DFT results

Formula, System, Method, Remark, Result
gaseous MoHF3, name: trifluorohydridomolybdenum, ωB97X-D3(BJ), -, Hirshfeld partial charge on molybdenum 0.85 e; Hirshfeld partial charge on hydrogen -0.09 e; partial charge per F atom (Hirshfeld) -0.25 e; integrated spin density on the Mo atom (Hirshfeld partitioning) 1.71; integrated spin density on the H atom (Hirshfeld partitioning) 0.02; Hirshfeld spin population ρ_spin of each F 0.09
gaseous Mo(Me-amd)2⁻, "doublet, rearranged, anion of: bis(N,N'-dimethylacetamidinato)molybdenum", ωB97X-D3(BJ), the ion is at best metastable, Hirshfeld partial charge on molybdenum 0.44 e; integrated spin density on the Mo atom (Hirshfeld partitioning) 1.02
gaseous MoCl2⁺, "quartet, cation of: molybdenum dichloride", ωB97X-D3(BJ), -, Hirshfeld partial charge on molybdenum 0.93 e; partial charge per Cl atom (Hirshfeld) 0.04 e; integrated spin density on the Mo atom (Hirshfeld partitioning) 2.87; Hirshfeld spin population ρ_spin of each Cl 0.07
gaseous MoCp(allyl), name: (allyl)(cyclopentadienyl)molybdenum, ωB97X-D3(BJ), a ground state's spin is unsure, Hirshfeld partial charge on molybdenum 0.43 e; Cp ligand charge (Hirshfeld) -0.09 e; Hirshfeld partial charge on the allyl moiety -0.34 e; integrated spin density on the Mo atom (Hirshfeld partitioning) 1.75; Hirshfeld spin population on the Cp ligand 0.20; Hirshfeld spin population on the allyl ligand 0.05
gaseous MoClBr⁺, "quartet, cation of: bromochloromolybdenum", ωB97X-D3(BJ), -, Hirshfeld partial charge on molybdenum 0.87 e; Hirshfeld partial charge on chlorine 0.03 e; Hirshfeld partial charge on bromine 0.10 e; integrated spin density on the Mo atom (Hirshfeld partitioning) 2.88; integrated spin density on the Cl atom (Hirshfeld partitioning) 0.07; integrated spin density on the Br atom (Hirshfeld partitioning) 0.04
gaseous Mo(CO)4(N2)⁺, "doublet, cation of: tetracarbonyl(dinitrogen)molybdenum", ωB97X-D3(BJ), -, Hirshfeld partial charge on molybdenum 0.50 e; algebraically smallest Hirshfeld charge of an individual carbon monoxide ligand 0.06 e; maximum Hirshfeld partial charge among the CO ligands 0.09 e; Hirshfeld charge on the dinitrogen ligand 0.17 e; integrated spin density on the Mo atom (Hirshfeld partitioning) 0.73; min. Hirshfeld spin on one CO ligand 0.03
gaseous MoMe(CO)3⁻, "singlet, anion of: tricarbonyl(methyl)molybdenum", ωB97X-D3(BJ), -, Hirshfeld partial charge on molybdenum 0.32 e; net Hirshfeld charge on the Me ligand -0.39 e; stockholder (Hirshfeld) charge on each carbon monoxide ligand -0.31 e
gaseous Mo(NtBu)2⁻, "quartet, anion of: bis(tert-butylimido)molybdenum", ωB97X-D3(BJ), -, Hirshfeld partial charge on molybdenum 0.18 e; Hirshfeld charge on each tert-butylimido ligand -0.59 e; integrated spin density on the Mo atom (Hirshfeld partitioning) 2.91; Hirshfeld spin population on each tert-butylimido ligand 0.04
gaseous Mo(allyl)2⁻, "quartet, anion of: bis(allyl)molybdenum", ωB97X-D3(BJ), a ground state's spin is unsure, Hirshfeld partial charge on molybdenum 0.24 e; Hirshfeld charge on each allyl ligand -0.62 e; integrated spin density on the Mo atom (Hirshfeld partitioning) 2.71; Hirshfeld spin population on each allyl ligand 0.15
gaseous MoBr3⁺, "triplet, cation of: molybdenum tribromide", ωB97X-D3(BJ), -, Hirshfeld partial charge on molybdenum 0.70 e; minimum Hirshfeld atomic charge q(Br) 0.07 e; maximum Hirshfeld atomic charge q_max(Br) 0.12 e; integrated spin density on the Mo atom (Hirshfeld partitioning) 1.83; lowest Hirshfeld spin population (Nα − Nβ) on one Br atom 0.01; maximum Hirshfeld atomic spin population for Br 0.15
gaseous Mo(CO)2(NO)⁺, "singlet, cation of: dicarbonyl(nitrosyl)molybdenum", ωB97X-D3(BJ), -, Hirshfeld partial charge on molybdenum 0.79 e; stockholder (Hirshfeld) charge on each carbon monoxide ligand 0.08 e; Hirshfeld charge on the nitrosyl ligand 0.05 e
gaseous MoO(NH2)2⁺, "doublet, cation of: diamidooxomolybdenum", ωB97X-D3(BJ), -, Hirshfeld partial charge on molybdenum 1.04 e; Hirshfeld partial charge on oxygen -0.23 e; net charge of each amido ligand from Hirshfeld population analysis 0.10 e; integrated spin density on the Mo atom (Hirshfeld partitioning) 1.01; integrated spin density on the O atom (Hirshfeld partitioning) -0.01; net Hirshfeld spin per NH2 fragment 0.00
gaseous Mo(acac), name: (acetylacetonato)molybdenum, ωB97X-D3(BJ), a ground state's spin is unsure, Hirshfeld partial charge on molybdenum 0.22 e; q_Hirshfeld(acac) -0.22 e; integrated spin density on the Mo atom (Hirshfeld partitioning) 4.73; Hirshfeld spin population on the acetylacetonato ligand 0.27
gaseous Mo(EtCp)(CO)(NO)⁻, "doublet, anion of: carbonyl(ethylcyclopentadienyl)(nitrosyl)molybdenum", ωB97X-D3(BJ), -, Hirshfeld partial charge on molybdenum 0.27 e; EtCp ligand charge (Hirshfeld) -0.43 e; Hirshfeld charge on the CO ligand -0.35 e; Hirshfeld charge on the nitrosyl ligand -0.50 e; integrated spin density on the Mo atom (Hirshfeld partitioning) 0.95; Hirshfeld spin population on the ethylcyclopentadienyl ligand 0.14
gaseous Mo(NtBu)2F2⁻, "doublet, anion of: bis(tert-butylimido)difluoromolybdenum", ωB97X-D3(BJ), -, Hirshfeld partial charge on molybdenum 0.66 e; Hirshfeld charge on each tert-butylimido ligand -0.43 e; partial charge per F atom (Hirshfeld) -0.39 e; integrated spin density on the Mo atom (Hirshfeld partitioning) 0.86; Hirshfeld spin population on each tert-butylimido ligand 0.00; Hirshfeld spin population ρ_spin of each F 0.06
gaseous MoCl3Br⁻, "quartet, anion of: bromotrichloromolybdenum", ωB97X-D3(BJ), -, Hirshfeld partial charge on molybdenum 0.42 e; minimum Hirshfeld atomic charge q(Cl) -0.39 e; maximum Hirshfeld atomic charge q_max(Cl) -0.32 e; Hirshfeld partial charge on bromine -0.40 e; integrated spin density on the Mo atom (Hirshfeld partitioning) 2.47; lowest Hirshfeld spin population (Nα − Nβ) on one Cl atom 0.12